SnGeSeTe (R3m), (11-20) surface plane, 6.3 Å thick film; HSE06@PBE; theoretical bandgap energy 1.0 eV
As3PSe6 (Cm); rev-vdW-DF2; formation energy -0.1 eV/atom
Y2CS (P63/mmc), Si substituting for C, 1 in 8; PBEsol0 (remark: doubtful: the cell isn't fully relaxed); theoretical maximum gap around the Fermi energy 0.794 eV; theoretical energy gap between occupied and unoccupied states 0.794 eV
NbIr3 (Pm-3m), (311) surface, 7.0 Å film; BLYP (remark: doubtful: it includes the strain energy of another functional's geometry); surface energy per unit area 2.6 J/m2
Fe2Pd8Pt (C2/m); AM05; theoretical bandgap energy 0.0 eV
La2Pt2In (P4/mbm), (100) surface plane, 3.9 Å thick film; r²SCAN; surface energy per unit area 1.1 J/m2
La2ScGe2 (P4/mbm), neutral Ge_i, 30-atom supercell; r²SCAN; largest displacement of a host atom 0.221 Å
HfZrN2O (I4mm); DD-r2SCANH; theoretical maximum gap around the Fermi energy 3.485 eV; theoretical energy gap between occupied and unoccupied states 3.485 eV
Mo2V3Co (R-3m); GGA-PBEsol; volume 13 Å^3/atom
CaLa2HfO6 (P21/c), (010) surface, 6.0 Å film; HSE; avg. NN distance rNN 2.115 Å; film thickness t from the outermost nuclear positions 5.115 Å; shortest interatomic distance 1.944 Å
NbRuRhAl (P4mm), (110) surface plane, 4.2 Å thick film; HSE; N(E) within ~0.2 eV of EF 0.552 states/eV per atom
ZnInAsSe (R3m), (11-20) surface plane, 12.5 Å thick film; r2SCAN+SOC; theoretical smallest direct gap 1.343 eV